Task: estimate the r2SCAN+rVV10 result for Rb3Sb2Cl9 (space group P-3m1).
Answer: calculated band gap 2.37 eV

Task: estimate the DFT-r2SCAN result for Hf3Ti2Sn3 (space group P63/mcm).
Answer: calculated band gap 0.00 eV

Q: What does DFT-HSE06 give for trigonal Cs2In3Br9 (space group P-3m1)?
A: The calculated band gap is 1.88 eV.

Task: estimate the r2SCAN+rVV10 result for tetragonal RaIr2Ge2 (space group I4/mmm).
Answer: calculated band gap 0.00 eV

Task: estimate the r2SCAN+rVV10 result for trigonal KNa3Th2P4 (space group P-3m1).
Answer: calculated band gap 1.84 eV

Q: What does DFT-HSE06 give for trigonal Tl2Si2O5 (space group P321)?
A: The calculated band gap is 3.91 eV.

Q: What does TASK give for hexagonal CsZnCl3 (space group P6_3/mmc)?
A: The calculated band gap is 6.19 eV.

Q: What does r2SCAN+rVV10 give for triclinic TaS2Cl2 (space group P-1)?
A: The calculated band gap is 1.63 eV.

Task: estimate the r2SCAN+rVV10 result for ThCl2F2 (space group R-3m).
Answer: calculated band gap 4.48 eV

Q: What does DFT-r2SCAN give for rhombohedral Tl3ErTeO6 (space group R-3c) (remark: 4f levels left out)?
A: The calculated band gap is 2.25 eV.

Task: estimate the DFT-HSE06 result for InGaO2Cl2 (space group P2/c).
Answer: calculated band gap 4.61 eV

Q: What does DFT-HSE06 give for hafnon (HfSiO4)?
A: The calculated band gap is 7.28 eV.
Experiment gives HfSiO4 (amorphous) a band gap of 6.0 eV.